Computed values

According to PBE+D3(BJ), a 2D slab of BiSbSeTe2 (#160) (1 layer) has a computed E_g (direct) of 1.077 eV.
According to LDA+SOC, a 2D slab of Ge2SeTe (#11) (2 layers) (remark: doubtful: the cells may differ in a second way, such as a distortion that only some of them made, so their differences needn't come from the stated change) has a computed E_g (direct) of 0.386 eV.
At the PBE+D3(BJ) level, MgHg2Te3 (#119) (remark: doubtful: the gap is so narrow that the bands may be crossed or inverted) shows a computed E_g (direct) of 0.121 eV.
According to GGA-PBEsol, a (110)-oriented slab of AlAs (about 8 Å thick, with P for the outermost As) has a computed E_g (direct) of 1.532 eV.